Computed values

At the HSE06 with spin–orbit coupling level, As2Se2S (space group R-3m) shows an intrinsic σ/τ at 600 K of 0.0020 ×10¹⁸ per Ω m s and an intrinsic σ/τ at 900 K of 0.062 ×10¹⁸ per Ω m s.
According to r²SCAN+rVV10 and r²SCAN, ordered Cd0.75Zn0.25Se (space group P-43m, cubic) has a 11 component of the elastic stiffness tensor in Voigt notation of 70.4 GPa, a 12 component of the elastic stiffness tensor in Voigt notation of 50.7 GPa and a 44 component of the elastic stiffness tensor in Voigt notation of 24.9 GPa.